BaSrHfZrO6 (I-4) was studied in DFT (LDA) (remark: doubtful: it includes the strain energy of another functional's geometry), where its energy of mixing from BaSrHf2O6 and BaSrZr2O6 in the I-42m structure equals 0.011 meV/atom.